Q: What does PBE give for the (100) surface plane of tetragonal K4OI2 (space group I4/mmm) (slab thickness = 13.4 Å)?
A: The surface energy is 0.2 J m-2.